Calculated properties

Q: What does DD-PBE0 on HSE06 geometries give for Tc on Al's site in alpha-Al2O3 (space group R-3c) (charge +1, spin 3/2, about C3 symmetry, nucleus: Al with 6 O at 1.84 to 1.99 Å, 3.56 Å from the atom with the most spin, mean of 3 alike) (remark: the isotropic part lacks core polarization)?
A: The isotropic ²⁷Al hyperfine coupling a is 3.12 MHz and the axial ²⁷Al hyperfine coupling b (A∥ = a + 2b) is 0.69 MHz.

Task: estimate the PBEsol ΔSCF on r2SCAN+rVV10 geometries result for a surface Hf atom (bonded to 4 O and 2 F, and to N of the adsorbate; 1.0 Å below the adsorbate-free surface's top heavy atom) beside intact adsorbed NH3 on fluorinated monoclinic HfO2(001), with 7.6 bridging F per nm² (coverage 0.95 per nm²) (remark: its lab check passed, but had no case like this; one of several forms of this termination; the surface is metastable, as it has a lower form; its calibration, in a metal, may not carry over; less sure for a transition metal in a compound).
Answer: core-level Hf 4f7/2 binding energy (from the vacuum level of the adsorbate-free surface, calibrated to one measured line) 22.21 eV

Task: estimate the r2SCAN+rVV10 result for the reaction O-Ga(NMe2)2* + H → O-Ga(NMe2)* + HNMe2 (ligand's removal by a hydrogen atom; following O-H* + Ga(NMe2)3 → O-Ga(NMe2)2* + HNMe2; the grafted Ga is bonded to one O and one OH of the surface) on α-cristobalite SiO2(101) with 4.9 single silanols per nm² (1.63 nm² cell) (remark: the saddle may be that of another motion).
Answer: zero-point correction to the activation barrier (from the adsorbed state) 0.00 eV and zero-point correction to the transition-state energy (relative to the separated reactants) 0.03 eV

Q: What does a mean-field microkinetic model on optB88-vdW//rev-vdW-DF2 (worse than guessing on published processes) give for thermal ALD of Ir on Ir(111) from Ir(CH2CHCH2)(CO)3, then O3 (doses: 10 Pa for 2 s then 100 Pa for 10 s, with 5 s purges) (remark: this model missed its lab check; the model has no sink for the precursor's carbon, so any that stays limits growth; saturation is unsure, as dense layers rebuild the surface; self-limited growth)?
A: The net Ir growth per cycle (200 °C) is 12 atoms/nm².

Q: What does RPBE//rev-vdW-DF2 give for the reaction HCOOH* → HCOO* + H* on Ru(0001) precovered with 1.9 (Cp) per nm² (1.59 nm² cell) (remark: the clean surface's cell may differ in width)?
A: The energy of the transition state less that on the clean surface, both relative to the gas is 0.05 eV.

Q: What does RPBE on rescaled rev-vdW-DF2 geometries give for a layer of atomic oxygen on the (111) surface of platinum (4.2 at./nm² of O) (remark: the same calculation in rev-vdW-DF2 missed its lab check on pure metals)?
A: The mean adsorption energy per O atom (O taken from gaseous H2O minus H2, negative if exothermic) is 1.56 eV.

Task: estimate the RPBE//rev-vdW-DF2 result for the reaction Ti(CH3)Cl3* + Al* → Ti(CH3)Cl2* + AlCl* on Al-terminated γ-TiAl(110) precovered with 17.5 Al per nm² (periodic surface cell of 1.37 square nanometres) (remark: only an estimate, as no saddle converged; it binds differently on the clean surface; the top lies below the separated reactants or products).
Answer: energy of the transition state less that on the clean surface, both relative to the gas 0.88 eV

Task: estimate the HISS result for N_O defect near the interface between amorphous SiO2 and the amorphous InGaZnO4 beneath it (6.5 Å into the a-InGaZnO4 from interface 1) (remark: one site in one model; a metastable level in HSE06; the glass itself may hold the carrier; includes a wider rearrangement of the stack; an unsure charge correction; the same calculation in HSE06 missed its lab check).
Answer: transition level above valence band of amorphous InGaZnO4 (+4/+3) 3.45 eV and transition level above valence band of amorphous InGaZnO4 (+3/+2) 2.87 eV

Q: What does DD-PBE0 on HSE06 geometries give for aluminum substituting for silicon complexed with phosphorus substituting for silicon (Al_Si–P_Si) in hafnon (HfSiO4) (charge +1, spin 1/2, about Cs symmetry, nucleus: Al with 4 O at 1.70 to 1.81 Å, part of the defect, 1.81 Å from the atom with the most spin) (remark: the sign means little, as η is near 1)?
A: The quadrupole coupling eQVzz/h of ²⁷Al is 13.3 MHz.

Q: What does DFT (r2SCAN) give for iridium substituting for silicon (Ir_Si) in hexagonal NbSi2 (space group P6222, hexagonal) (element-rich limits at μ_i = μ_i(pure element) or where a vacancy formation energy reaches zero, other compounds neglected) (remark: not checked against measurements)?
A: The solution energy (Nb-rich, Ir from bulk Ir) is 0.57 eV and the solution energy (Si-rich, Ir from bulk Ir) is 1.37 eV.

Q: What does hybrid DFT (HSE06) give for a substitutional sulfur atom complexed with a vacancy (S_Si–V_Si) in c-Si (most favourable atomic arrangement for each defect charge) (remark: the spin is unsure)?
A: The change in formation energy at a hydrostatic volume change of -1.5% (charge 0) is -227 meV, the change in formation energy at a hydrostatic volume change of +1.5% (charge 0) is 200 meV, the change in formation energy at +2% biaxial strain in the (001) plane in the most favourable orientation (charge 0) is 117 meV and the change in formation energy at +1% strain under uniaxial stress along [110] in the most favourable orientation (charge 0) is -4 meV.

Task: estimate the r2SCAN+rVV10 result for the etch step *GaF + *NH + HF(g) → *GaF-F + *NH-H (HF splitting its H-F bond over GaF and NH) on GaN(10-10) surface with one terminal Ga-F bond per top-layer Ga and one terminal N-H bond per top-layer N (lateral cell size: 0.99 nm²).
Answer: length of the new Ga-F bond in the product 1.83 Å and length of the new N-H bond in the product 1.03 Å

Q: What does PBEsol on r2SCAN geometries give for rhenium substituting for silicon (Re_Si) in orthorhombic RhSi (space group Pnma, orthorhombic) (remark: not checked against measurements)?
A: The solution energy (against bulk Re and bulk Si) is 4.48 eV.

Task: estimate the r2SCAN ΔSCF on r2SCAN+rVV10 geometries result for an Al atom (bonded to O and 2 C, and to As of the surface) of intact adsorbed AlMe2(OiPr) on GaAs(110) (clean surface) (0.74 nm⁻² coverage) (remark: not checked against measurements).
Answer: core-level Al 2p3/2 binding-energy shift (relative to Al bonded to O and 2 C in gaseous AlMe2(OiPr)) -1.35 eV, initial-state part of the Al 2p3/2 shift (relative to Al bonded to O and 2 C in gaseous AlMe2(OiPr)) 0.74 eV and final-state (screening) part of the Al 2p3/2 shift (relative to Al bonded to O and 2 C in gaseous AlMe2(OiPr)) -2.09 eV

Q: What does binary-encounter-Bethe (BEB) theory on Hartree-Fock orbitals with an ωB97M-V threshold give for gaseous S(NMe2)2 (name: bis(dimethylamido)sulfur) (remark: this method missed its lab check)?
A: The peak total electron-impact ionization cross section is 18.8 Å².

Task: estimate the hybrid DFT (HSE06) result for yttrium substituting for aluminum complexed with the aluminum vacancy (Y_Al–V_Al) in wurtzite AlN (charge -2, spin 1/2, about Cs symmetry, nucleus: Y with 4 N at 2.17 to 2.26 Å, part of the defect, 4.51 Å from the atom with the most spin) (remark: the isotropic part lacks core polarization).
Answer: isotropic ⁸⁹Y hyperfine coupling a 0.38 MHz and axial ⁸⁹Y hyperfine coupling b (A∥ = a + 2b) -0.39 MHz